First-principles data

We ran RPBE on atomic F adsorbed on bare β-Mo2N(001) (coverage 0.69 per nm²) (remark: the surface is metastable, as it has a lower form; a bond of the surface opens) and found that its shortest bond from adsorbate F to surface Mo is 1.94 Å.